[AM05] rhombohedral Ca₂SiGeO₆ (space group R3̄m), 2 + 2 superlattice (remark: doubtful: it includes the strain energy of another functional's geometry): energy of formation = -2.56 eV per atom
[PET-MAD-S 1.6+D3(BJ) (machine-learned potential)] monoclinic SnMgSbAs (space group Cc): bulk modulus = 46 GPa
[HSE06 hybrid DFT] monoclinic BiAl₂Rb₂AsH₂ (space group Pc), 2 + 2 superlattice: density = 4.061 g/cm³, mean distance to the nearest neighbour = 2.181 Å, lattice constant a = 7.016 Å, lattice constant b = 8.590 Å, lattice constant c = 7.398 Å, β of the conventional cell = 110.4 °
[DFT-LDA] Ag4SbBi (space group F-43m): density of states within about 0.4 eV of the Fermi level = 0.364 states/eV per atom